DFT results

PBEsol predicts that Sc at the Σ3 [1-10] symmetric tilt grain boundary with (111) boundary plane in bcc Mo (solute coverage 1.45 atoms/nm²) (remark: the same calculation in r2SCAN missed its lab check) has a minimum segregation energy over all sites, relative to the most stable bulk Mo site (negative if bound) of -0.31 eV.